Computed values

When LiScAuSi2 [I-4m2, tetragonal] is calculated with r²SCAN, the formation enthalpy is -0.59 eV/atom.

When Sr2GaO3Cl [P4/nmm] (no spin) is calculated with r²SCAN+U, the formation enthalpy is -2.80 eV/atom.

When Sr2RhH5 [I4mm] is calculated with r²SCAN, the formation enthalpy is -0.67 eV/atom.

When hexagonal K2MnF6 is calculated with GGA-PBE, the formation enthalpy is -2.71 eV/atom.

We ran r²SCAN+U on Li2FeBr4 [Cmmm, orthorhombic] and found that its formation enthalpy is -1.35 eV/atom.

We ran r²SCAN+U on MnVF6 [P42nm] and found that its formation enthalpy is -2.99 eV/atom.

When Ta4AsTe5 [C2/m, monoclinic] is calculated with r²SCAN+rVV10, the formation enthalpy is -0.41 eV/atom.

Measurements on ZnSnAs2 (I-42d) find a formation enthalpy of -58.6 kJ/mol, or -0.152 eV/atom. When ZnSnAs2 [Pna21] is calculated with GGA-PBE, the formation enthalpy is -0.18 eV/atom.

When Ta3Os5 [P4/mmm] is calculated with GGA-PBE, the formation enthalpy is -0.09 eV/atom.

We ran r²SCAN+U on PbZnF6 [R-3, rhombohedral] and found that its formation enthalpy is -2.31 eV/atom.

When TiBN [Cmcm, orthorhombic] is calculated with r²SCAN, the formation enthalpy is -1.21 eV/atom.

We ran r²SCAN on LuNi4Pb [F-43m] and found that its formation enthalpy is -0.24 eV/atom.

We ran r²SCAN+U on Cs2Co2O5 [P1, triclinic] and found that its formation enthalpy is -1.20 eV/atom.

When Fe3Co2Ni9P7 [P-6, hexagonal] is calculated with GGA-PBEsol, the formation enthalpy is -0.49 eV/atom.

We ran r²SCAN on Nb3Ru3Sb2As [P3m1, trigonal] and found that its formation enthalpy is -0.54 eV/atom.

When Fe2OsO6 [P-31m, trigonal] is calculated with r²SCAN, the formation enthalpy is -1.39 eV/atom.

When Rb7Fe2F11 [I4/mmm, tetragonal] is calculated with r²SCAN+U, the formation enthalpy is -2.84 eV/atom.

We ran r²SCAN on MgSb2As2 [P21/c, monoclinic] and found that its formation enthalpy is -0.24 eV/atom.

When thortveitite-type Mg2P2O7 is calculated with r²SCAN, the formation enthalpy is -2.77 eV/atom.

We ran r²SCAN on Cs2EuAlO4 [I-4, tetragonal] and found that its formation enthalpy is -2.52 eV/atom.

We ran r²SCAN+U on NiFeCrO4 [Imma, orthorhombic] and found that its formation enthalpy is -1.85 eV/atom.

When double perovskite Ba2InTaO6 is calculated with r²SCANh, the formation enthalpy is -2.99 eV/atom.

When TlTm2SCl5 [P-1] is calculated with GGA-PBE, the formation enthalpy is -2.02 eV/atom.

When ZrNi2ZnSb2 [R3m, rhombohedral] is calculated with r²SCAN, the formation enthalpy is -0.51 eV/atom.